We ran HSE06 (relaxed in HSE06) on H_i in a-In-Si-O (In:Si = 14:1) (remark: a learned potential made the glass; the activation energy is too high, to judge by measurements on In-Ga-Zn oxides) and found that its standard deviation over samples of the long-range migration barrier from the deepest site, charge +1 is 0.12 eV.